Calculated properties

When the reactant complex of the gas-phase abstraction Rh(EtCp)(chd) + F → Rh(cyclo[C(CHCH3)CHCHCHCH])(chd) + HF (doublet; chd: 1,3-cyclohexadiene) is calculated with ωB97M-V//ωB97X-D3(BJ) (remark: not checked against measurements), the enthalpy minus the summed enthalpies of the isolated reactants, all at 298 K is -246.2 kJ/mol. We ran RPBE//r2SCAN+rVV10 on the reaction HF(g) → F(surface) + 1/2 H2(g) on F-adsorbed Ru(10-10) (θ = 6.5 F/nm², initially adsorbate-free surface) (surface area of 0.92 nm² per cell) (remark: r2SCAN+rVV10 missed its lab check; its electronic state is in doubt; r2SCAN+rVV10's magnetism here may be an artefact) and found that its average reaction energy from zero to this coverage is -0.22 eV.